Calculations on Zn₃Se₂S (#9) with r²SCAN yield an elastic tensor component C11 of 120 GPa, an elastic tensor component C12 of 48.1 GPa, an elastic tensor component C13 of 39.7 GPa, an elastic tensor component C22 of 120 GPa, an elastic tensor component C23 of 39.9 GPa and an elastic tensor component C33 of 128 GPa.
With r²SCAN, we obtain for AuAsO₄ (#15) an elastic tensor component C44 of 15.9 GPa, an elastic tensor component C55 of 42.4 GPa, an elastic tensor component C66 of 22.9 GPa, an elastic tensor component C15 of -20.2 GPa, an elastic tensor component C25 of 8.1 GPa and an elastic tensor component C35 of -15.6 GPa.
Calculations on AuAgF₆ (#149) with r²SCAN yield an elastic tensor component C11 of 44.1 GPa, an elastic tensor component C12 of 26.8 GPa, an elastic tensor component C13 of 39.8 GPa, an elastic tensor component C33 of 73.4 GPa, an elastic tensor component C44 of 25.0 GPa and an elastic tensor component C15 of 7.5 GPa.
Calculations on AlPtDy (#62) with r²SCAN yield an elastic tensor component C44 of 68.9 GPa, an elastic tensor component C55 of 21.2 GPa and an elastic tensor component C66 of 38.3 GPa.
With r²SCAN+rVV10, we obtain for C8H16N2O12Se2V2 (P-1) an elastic tensor component C45 of -1.5 GPa, an elastic tensor component C46 of 1.6 GPa and an elastic tensor component C56 of 5.3 GPa.
With r²SCAN, we obtain for La9In2Al (P4/mmm) an elastic tensor component C11 of 58.9 GPa, an elastic tensor component C12 of 24.8 GPa, an elastic tensor component C13 of 25.1 GPa, an elastic tensor component C33 of 59.7 GPa, an elastic tensor component C44 of 24.9 GPa and an elastic tensor component C66 of 25.4 GPa.
Calculations on Zn₃Sr₂Ba (#123) with r²SCAN yield an elastic tensor component C11 of 45.6 GPa, an elastic tensor component C12 of 16.9 GPa, an elastic tensor component C13 of 16.5 GPa, an elastic tensor component C33 of 46.0 GPa, an elastic tensor component C44 of 19.2 GPa and an elastic tensor component C66 of 21.1 GPa.
Calculations on Cr2Ti7O17 (P-1) with r²SCAN+U yield an elastic tensor component C45 of 17.3 GPa, an elastic tensor component C46 of 16.9 GPa and an elastic tensor component C56 of -22.3 GPa.
With r²SCAN, we obtain for Ta2Nb5Pd (I4/mmm) an elastic tensor component C11 of 288 GPa, an elastic tensor component C12 of 141 GPa, an elastic tensor component C13 of 144 GPa, an elastic tensor component C33 of 293 GPa, an elastic tensor component C44 of 48.7 GPa and an elastic tensor component C66 of 46.2 GPa.
Calculations on Al₂Ag₄Sc₃ (#12) with r²SCAN yield an elastic tensor component C44 of 40.7 GPa, an elastic tensor component C55 of 40.5 GPa, an elastic tensor component C66 of 43.7 GPa, an elastic tensor component C15 of -24.7 GPa, an elastic tensor component C25 of -8.4 GPa and an elastic tensor component C35 of -17.3 GPa.
With r²SCAN, we obtain for Pd₂Zr₂Mg (#136) an elastic tensor component C11 of 154 GPa, an elastic tensor component C12 of 100 GPa, an elastic tensor component C13 of 106 GPa, an elastic tensor component C33 of 174 GPa, an elastic tensor component C44 of 44.3 GPa and an elastic tensor component C66 of 58.2 GPa.
With r²SCAN, we obtain for In₂Zn₄Sc₃ (#12) an elastic tensor component C46 of -3.9 GPa.
Calculations on ZrHfY₂As₄ (#10) with r²SCAN yield an elastic tensor component C46 of 29.7 GPa.
Calculations on PtSbS (P213) with r²SCAN yield an elastic tensor component C11 of 167 GPa, an elastic tensor component C12 of 79.8 GPa and an elastic tensor component C44 of 35.4 GPa.
Calculations on C₃H₇O₂N (#2) with r²SCAN+rVV10 yield an elastic tensor component C45 of 1.7 GPa, an elastic tensor component C46 of -0.6 GPa and an elastic tensor component C56 of 0.0 GPa.
With r²SCAN, we obtain for Au₃Yb₅ (#140) an elastic tensor component C11 of 78.1 GPa, an elastic tensor component C12 of 38.8 GPa, an elastic tensor component C13 of 43.5 GPa, an elastic tensor component C33 of 58.6 GPa, an elastic tensor component C44 of 22.1 GPa and an elastic tensor component C66 of 23.9 GPa.